An ultrathin sheet of Ca₃Cu₂O₄Br₂ [I4/mmm] (1L) was studied in r2SCAN+D3(BJ), where its cleavage energy equals 0.34 J/m2. Within r2SCAN+rVV10, WCoGe [P-62m] (remark: doubtful: it includes the strain energy of another functional's geometry) is found to have an enthalpy of formation of 0.10 eV per atom. A (110)-oriented surface of intermetallic MnPtCuAl [F4̄3m] (slab thickness = 10.6 Å) was studied in vdW-DF-cx (remark: doubtful: it includes the strain energy of another functional's geometry), where its surface energy σ equals 1.94 J/m2. Within GAM, a gold substitutional on cadmium (site 1 of 2) in cadmium zinc oxide (Cd₃ZnO₄) [Pmn2₁] (1 of 12 replaced) is found to have a total magnetic moment per cell of 0.999 μ_B and a maximum local spin moment of 0.315 μ_B. A tin substitutional on indium (site 1 of 2) in intermetallic Sc₄NiIn₃ [P4/mmm] (1 of 12 replaced) was studied in r²SCAN, where its electronic density of states near the Fermi level (within about 0.4 eV) equals 0.519 states/eV per atom, its spin polarisation of the electronic states near the Fermi level equals 20.26 % and its maximum local spin moment equals 0.496 μ_B. Within r²SCAN, a neutral tantalum vacancy in K₃TaSeTe₃ [R3m] (cell size N_atoms = 32) is found to have a total magnetic moment per cell of 1 μ_B and a maximum local spin moment of 0.138 μ_B. A (100)-oriented surface of intermetallic PtZn₃ [I4/mmm] (slab thickness = 3.8 Å) was studied in r²SCAN, where its surface energy σ equals 1.15 J/m2. A (100)-oriented surface of Ga₂BAs₂Sb [Imm2] (slab thickness = 5.8 Å) was studied in PET-MAD-S 1.6 (machine-learned potential), where its surface energy σ equals 0.76 J/m2. Within AM05, MoPtNi2 [Pnma] is found to have an electronic density of states near the Fermi level (within about 0.4 eV) of 0.804 states/eV per atom. calcium cobalt nickel germanide (CaCoNiGe₂) [I4̄m2] was studied in HISS, where its electronic density of states near the Fermi level (within about 0.4 eV) equals 0.330 states/eV per atom, its spin polarisation of the electronic states near the Fermi level equals 5.40 % and its maximum local spin moment equals 1.778 μ_B. Within GGA-PBEsol, Si substituting for Sb (next to 4 Sb and 6 Zr) in Zr3Sb4 [I4/mmm] (12.5% Si) is found to have an electronic density of states near the Fermi level (within about 0.4 eV) of 0.488 states/eV per atom. Within r2SCAN+SOC, a (010)-oriented surface of intermetallic Ru₃GaAl₂ [Cmmm] (slab thickness = 12.6 Å) is found to have a calculated energy gap of 0.00 eV. Within GGA-PBEsol, intermetallic PdCu₄Zn₅ [P4/mmm] is found to have a cell volume per atom of 12.6 Å³ per atom. A (100)-oriented surface of Cd₅S₂Se₃ [Imm2] (slab thickness = 8.5 Å) was studied in HSE, where its calculated energy gap equals 2.40 eV. Within optB88-vdW, a neutral S-on-As antisite (site 1 of 2) in Sc4As3S [Cmmm] (32-atom cell) is found to have an electronic density of states near the Fermi level (within about 0.4 eV) of 0.316 states/eV per atom. Within GGA-PBEsol, the (101) surface of Zr4CoGa [P4/mcc] (6.2 Å film) is found to have an electronic density of states near the Fermi level (within about 0.2 eV) of 1.231 states/eV per atom. Within HSE, intermetallic Cr₄Ga [I4/m] is found to have a cell volume per atom of 11.7 Å³ per atom. intermetallic Pd₃In₄ [C2/m] was studied in GGA-PBEsol, where its electronic density of states near the Fermi level (within about 0.4 eV) equals 0.405 states/eV per atom. Within TM, the (100) surface of Au4Cu [I4/m] (12.8 Å film) is found to have a calculated energy gap of 0.00 eV. A (112̄0)-oriented surface of BaSbAsO₆ [P312] (slab thickness = 5.1 Å) was studied in r2SCAN+rVV10, where its calculated minimum direct energy gap equals 3.334 eV. Within OFR2, La6Co6Ni6As11P [C222] is found to have an electronic density of states near the Fermi level (within about 0.4 eV) of 0.610 states/eV per atom. A neutral phosphorus vacancy in a sheet of ZrP₂O₆F₂ (cell size N_atoms = 33) was studied in r2SCAN+D3(BJ)-ATM, where its total magnetic moment per cell equals 1 μ_B and its maximum local spin moment equals 0.389 μ_B. A cobalt substitutional on copper in intermetallic LaYCu₂ [Fm3̄m] (1 of 16 replaced) was studied in r²SCAN, where its cell parameter a equals 7.106 angstrom, its mean dopant-site bond length (CN = 8) equals 3.002 angstrom and its ΔV/V (per-atom volumes) equals -0.681 %. An iron substitutional on magnesium in cubic magnesium nitride (1 of 24 replaced) was studied in HSE, where its calculated maximum gap around the Fermi energy equals 1.733 eV, its calculated electronic gap between occupied and empty levels equals 1.733 eV, its total magnetic moment per cell equals 4 μ_B and its maximum local spin moment equals 3.323 μ_B. When undoped Mg3N2 (anti-bixbyite, Ia-3) is measured, the band gap is 2.8 eV.